First-principles data

PtAu5 (space group No. 12) (P = 12 GPa) was studied in r2SCAN, where its volume per atom equals 16.1 Å³ per atom.
Within HLE16, Lu4C3 (space group I-43d) is found to have an electron band mass of 0.27 m_0.
TiVGe (space group P4/nmm) (+3.6% shear strain between [001] and [110]) was studied in LDA, where its theoretical band gap equals 0.00 eV.
Within r2SCAN, In3P2As (space group No. 115) is found to have a lattice parameter a of 4.226 Å, a c lattice constant of 17.90 Å, a density of 5.001 g/cm3 and a mean distance to the closest neighbouring atom of 2.577 Å.
Pb3S2Cl2 (space group No. 12) was studied in r2SCAN, where its E_form equals -0.97 eV per atom.
Within PBEsol, ScHfIr2 (space group No. 65) is found to have a near-Fermi-level density of states (DOS, window half-width ≈ 0.2 eV) of 0.459 states/eV per atom, an average Fermi velocity of 5.768 10⁵ m/s, a G_VRH of 74.09 GPa, a Young's modulus (Voigt–Reuss–Hill average) of 198.1 GPa, a Drude plasma energy ħω_p averaged over directions of 5.553 eV and an orientation-averaged ρλ product of 11.34 10⁻¹⁶ Ω m².
TlGa3Al2As6 (space group No. 156) (same cell size and shape as TlGa3Al2P6) was studied in rev-vdW-DF2 (remark: doubtful: the gap is so narrow that the bands may be crossed or inverted), where its theoretical lowest direct bandgap equals 0.064 eV.
Within HSE06, AlInSe2 (space group No. 8) is found to have an E_form of -0.70 eV per atom.